Formula & Space group & System & Functional & Remark & Result \\
\hline
GaIr2Mn & No. 225 & - & hybrid DFT (HSE06) & - & calculated Eg 0.00 eV \\
Al8Pt2Rh3Ir3 & No. 42 & Fmm2 order with 71% unlike pairs & rev-vdW-DF2 & doubtful: it includes the strain energy of another functional's geometry & formation enthalpy -0.94 eV/atom \\
Al2CoIr2FeTa2 & No. 115 & - & DFT-PBEsol & - & formation enthalpy -0.57 eV/atom \\
RuNi3SiGe & P-6m2 & - & rSCAN & - & formation enthalpy -0.22 eV/atom \\